Formula  Space group  System  Method  Remark  Result  lab value
rhombohedral germanium monotelluride  -  +1.5% shear, axes [1-100] and [11-20]  PBEsol  doubtful: the gap is so narrow that the bands may be inverted  orientationally averaged effective hole mass (harmonic average) 0.118 mₑ  GeTe (R3m): hole mass = 0.3 m_e (2e+20 carriers per cm³, density-of-states)
BaCaNH  P63mc, no. 186  uniaxial strain ε = +2.4% along [0001]  PBEsol  doubtful: two programs disagree under PBEsol  orientationally averaged effective hole mass (harmonic average) 1.702 mₑ  -
HfMo2Se8  P-3m1, no. 164  -  r²SCAN+D3(BJ)  -  orientationally averaged effective hole mass (harmonic average) 0.500 mₑ  -
CaIn2SiO6  Cc, no. 9  -  PBEsol  doubtful  orientationally averaged effective hole mass (harmonic average) 2.467 mₑ  -
Ag2Zn2AlGaSe6  P1, no. 1  uniaxial strain ε = -1.5% along [010]  r2SCAN  -  orientationally averaged effective hole mass (harmonic average) 0.872 mₑ; energy relative to the unstrained structure 1.044 meV per atom; uniaxial tensile stress (negative in compression) -0.928 GPa  -
C6H23N3NiO7Te  P-1, no. 2  -  PBEsol+SOC  doubtful  orientationally averaged effective hole mass (harmonic average) 7.676 mₑ  -
Rb2LiAsF6  Fm-3m, no. 225  -  AM05  doubtful  orientationally averaged effective hole mass (harmonic average) 2.693 mₑ  -
Mg3Zn3Se4Te2  P3m1, no. 156  -  TM  -  orientationally averaged effective hole mass (harmonic average) 0.331 mₑ  -
InAl2GaP3Sb  Ima2, no. 46  -  r2SCAN  -  orientationally averaged effective hole mass (harmonic average) 0.243 mₑ; ΔE relative to the Pm configuration -5.399 meV per atom  -
alpha-NbO2  I41/a  -  WC  -  orientationally averaged effective hole mass (harmonic average) 2.537 mₑ  -
Li2SOH2  P1, no. 1  P1 ordering, 58% unlike pairs  PBEsol  -  orientationally averaged effective hole mass (harmonic average) 1.003 mₑ; ΔE relative to the Pmn21 configuration 19.03 meV per atom  -
LuScC3N6  Cm  -  TASK  doubtful  orientationally averaged effective hole mass (harmonic average) 1.478 mₑ  -
dimagnesium silicate (Mg2SiO4)  P-3m1, no. 164  biaxially strained by -2.4% in the (0001) plane  PBEsol  -  orientationally averaged effective hole mass (harmonic average) 3.415 mₑ; energy relative to the unstrained structure 9.889 meV per atom; average in-plane normal stress (+ tensile, − compressive) -6.306 GPa  -
InAl4PSb4  R3m, no. 160  -  HLE16  doubtful: the gap is so narrow that the bands may be inverted  orientationally averaged effective hole mass (harmonic average) 0.168 mₑ  -
TiGeSe4O12  P-1, no. 2  -  r2SCAN  doubtful  orientationally averaged effective hole mass (harmonic average) 2.994 mₑ  -
NiMn2NbO6  P1, no. 1  -  r²SCAN+rVV10  -  orientationally averaged effective hole mass (harmonic average) 3.193 mₑ; maximum site-projected spin moment 4.165 μ_B  -